crystal	case	theory	remark	result
Sb(SiMe3)3 adsorbed on hydroxylated α-Al2O3(0001), with 15.3 bridging OH per nm²	adsorbed without dissociation, 0.73/nm²	r²SCAN+rVV10	-	distortion energy of the surface on adsorption 0.07 eV; distortion energy of the adsorbate, E_dist,ads 0.14 eV; interaction energy of the deformed adsorbate and surface -1.17 eV; E_ads,nl (nonlocal dispersion part of the adsorption energy) -0.70 eV
Et2S adsorbed on α-cristobalite SiO2(101) with 4.9 single silanols per nm²	adsorbed without dissociation, 0.61/nm²	r²SCAN+rVV10	-	distortion energy of the surface on adsorption 0.15 eV; distortion energy of the adsorbate, E_dist,ads 0.02 eV; interaction energy of the deformed adsorbate and surface -0.92 eV; E_ads,nl (nonlocal dispersion part of the adsorption energy) -0.30 eV
C2H4 on monoclinic HfO2(001) after fluorination to 7.6 bridging F per square nanometre	adsorbed without dissociation, 0.95/nm²	r²SCAN+rVV10	one of several forms of this termination; the surface is metastable, as it has a lower form	distortion energy of the surface on adsorption 0.13 eV; distortion energy of the adsorbate, E_dist,ads 0.01 eV; interaction energy of the deformed adsorbate and surface -0.80 eV; E_ads,nl (nonlocal dispersion part of the adsorption energy) -0.22 eV; ΔZPVE upon adsorption 0.07 eV; highest harmonic wavenumber of the adsorbate 3235 cm^-1
HF adsorption on Si(100)-2×1 with a single Cl on each atom of every dimer	adsorbed without dissociation, 0.85/nm²	r²SCAN+rVV10	-	distortion energy of the surface on adsorption 0.06 eV; distortion energy of the adsorbate, E_dist,ads 0.02 eV; interaction energy of the deformed adsorbate and surface -0.38 eV; E_ads,nl (nonlocal dispersion part of the adsorption energy) -0.12 eV; ΔZPVE upon adsorption 0.06 eV; highest harmonic wavenumber of the adsorbate 3665 cm^-1
Si(nPr)Cl3 adsorbed on amorphous Si3N4 with 4.3 NH2 and 4.3 NH per nm²	adsorbed without dissociation, 0.86/nm²	r²SCAN+rVV10	one small patch, and a learned potential made the glass; the surface is metastable, as it has a lower form	distortion energy of the surface on adsorption 0.01 eV; distortion energy of the adsorbate, E_dist,ads 0.01 eV; interaction energy of the deformed adsorbate and surface -0.69 eV; E_ads,nl (nonlocal dispersion part of the adsorption energy) -0.43 eV
benzaldehyde adsorbed on TiN(111), with a full layer of NH in the places of the next N	coverage 1.08 per nm², intact	r²SCAN+rVV10	an idealized termination	distortion energy of the surface on adsorption 0.03 eV; distortion energy of the adsorbate, E_dist,ads 0.02 eV; interaction energy of the deformed adsorbate and surface -0.75 eV; E_ads,nl (nonlocal dispersion part of the adsorption energy) -0.44 eV